{"compound": "Co2AlSi2", "space_group": "P-3m1", "system": "Li substituting for Al, 25% Li", "method": "PBEsol", "density of states within about 0.4 eV of the Fermi level [states/eV per atom]": 0.468}
{"compound": "Hf₂TiS₂Se₄", "space_group": "C2/m, no. 12", "system": "free-standing 2D crystal, 2L", "method": "HSE06+D3", "mean distance to the nearest neighbour [Å]": 2.546, "height between the outermost atoms [Å]": 9.357, "mean spacing of the layers [Å]": 6.237}
{"compound": "gold indium oxide AuInO₂", "space_group": "R-3m, no. 166", "method": "HSE06", "lattice constant a [Å]": 3.327, "lattice constant c [Å]": 18.46, "density [g/cm³]": 9.680, "mean distance to the nearest neighbour [Å]": 2.077, "mean distance from Au to its 2 nearest neighbours [Å]": 2.043}
{"compound": "orthorhombic MnAl₆", "system": "Pt_Mn center, substitution level 1/6", "method": "PBEsol", "density of states within about 0.4 eV of the Fermi level [states/eV per atom]": 0.316}
{"compound": "Bi3InO6", "space_group": "R-3", "method": "MS1", "theoretical widest gap near the Fermi level [eV]": 2.537, "theoretical gap between filled and empty levels [eV]": 2.537}
{"compound": "silver technetium iodide Ag₂TcI₆", "space_group": "R-3, no. 148", "system": "free-standing 2D crystal, 2L", "method": "rVV10", "work function [eV]": 5.6}
{"compound": "strontium tin telluride SrSn₂Te₃", "space_group": "Immm, no. 71", "system": "(010) face, 9.6 Å thick film", "method": "BEEF-vdW", "ionization potential [eV]": 4.4}
{"compound": "Mg3WN3", "space_group": "Cmcm", "system": "(001) surface, 8.9 Å film", "method": "PBEsol", "work function [eV]": 3.3}
{"compound": "orthorhombic Cu₂ZnGeS₄", "system": "Ca_Cu center, substitution level 1/8", "method": "SevenNet-l3i5 (machine-learned potential)", "substitution energy [eV]": -2.5}
{"compound": "silver copper aluminum selenide Ag₂CuAlSe₄", "space_group": "I-4, no. 82", "method": "HSE06", "density of states within about 0.4 eV of the Fermi level [states/eV per atom]": 0.548}
{"compound": "MAX-phase Ti₂GaC", "system": "Li_Ga center, substitution level 1/8", "method": "PBEsol", "substitution energy [eV]": 2.0}
{"compound": "Au-Sn-Bi compound Au₄Sn₂Bi₃", "space_group": "C2/m, no. 12", "system": "(110) face, 7.9 Å thick film", "method": "r2SCAN", "density of states within about 0.2 eV of the Fermi level [states/eV per atom]": 0.332}